Computed values

NiCo$_3$ (No. 221) by DFT (PBEsol) -> volume 10.4 Å³/atom
NbSTe (No. 187), P$\bar{6}$m2-ordered, unlike-pair fraction 5% by PBE+D3(BJ) -> volume 21.8 Å³/atom
TiPtS2Se2 (C2/m) by rVV10 -> volume 21.4 Å³/atom
B$_2$NSb (No. 35) by optB88-vdW -> volume 16.7 Å³/atom